Simulation summary

1. threefold-coordinated Si defect (bonded to three Si) to which O is added, near the interface of Si2N2O on (001)-oriented Si, located in Si, interface 2 at a distance of 1.0 Å: r²SCAN (remark: one site in one model; the site was built around H, so may be tight; a lower structure may be missing; the passivant also bonds to other atoms; not checked against measurements) passivation reaction energy (negative if exothermic) exchanging atoms with O2 molecules (Fermi level at mid-gap of Si) -3.90 eV, passivation reaction energy (negative if exothermic) from H2O, releasing H2 (Fermi level at mid-gap of Si) -1.42 eV
2. near-interface V_N–O defect in the Al2O3/GaN(0001) stack, Al2O3/GaN interface 1, gallium-polar (0001) orientation of the GaN, 4.1 Å into the GaN: HSE (remark: one site in one model; not checked against measurements) passivation reaction energy (negative if exothermic) exchanging atoms with O2 molecules (Fermi level at mid-gap of GaN) -5.18 eV, passivation reaction energy (negative if exothermic) from H2O, releasing H2 (Fermi level at mid-gap of GaN) -2.56 eV
3. threefold-coordinated Si defect (bonded to three Si) to which O is added, near the interface of HfSiO4 on (001)-oriented Si, 0.6 Å deep in Si, interface 2, bottom Si(001)/HfSiO4 interface: HSE (remark: one site in one model; the site was built around H, so may be tight; a lower structure may be missing; the passivant also bonds to other atoms; includes a wider rearrangement of the stack; not checked against measurements) passivation reaction energy (negative if exothermic) exchanging atoms with O2 molecules (Fermi level at mid-gap of Si) -2.76 eV, passivation reaction energy (negative if exothermic) from H2O, releasing H2 (Fermi level at mid-gap of Si) -0.15 eV